Calculated properties

| Compound | Symmetry | System | Method | Remark | Result |
|---|---|---|---|---|---|
| CoCuAl (1 1 0) surface | #216 | 7.8 Å thin film | DFT (PBE) | - | vacuum work function 4.08 eV |
| NiSi2 (1 1 0) surface | #225 | 7.7 Å thin film | DFT (PBE) | - | electronic DOS in a window of about ±0.2 eV centered on the Fermi energy 0.268 states/eV per atom |
| Cd3Se2Te (11-20) surface | #156 | 6.6 Å thin film | TPSS | doubtful: it includes the strain energy of another functional's geometry | E_surf 0.23 J/m^2 |
| NiCuAl2 | P4/mmm | Cd substituting for Cu, 1 in 8 | DFT (PBE) | - | cell length a 2.942 Å; c 6.015 Å; doped-site bond distance d_avg, averaged over the 14 nearest neighbours 2.819 Å; volume change per atom 2.674 % |
| ordered Sn0.0625Ge0.0625Si0.875 | #111 | neutral copper at an interstitial site (Cu(i)), pure-element reservoirs, 32-atom supercell | DFT (PBE) | doubtful: it includes the strain energy of another functional's geometry | energy of formation 1.41 eV |
| 4H-SiC | P63mc | (10-10) surface, 5.4 Å film, hydrogen-capped | WC | - | EA 2.02 eV |
| GaAl4P5 | Cm | neutral P vacancy (site 2 of 5), 30-atom cell | DFT (LDA) | doubtful: the moment doesn't fit the electron count, so bands are partly filled on this k-mesh | net spin magnetic moment per cell 0.603 μB; largest single-site spin moment (m_max) 0.073 μB |
| Al2AsBi (11-20) surface | #160 | 8.4 Å thin film | revPBE | doubtful: it includes the strain energy of another functional's geometry | E_surf 0.30 J/m^2 |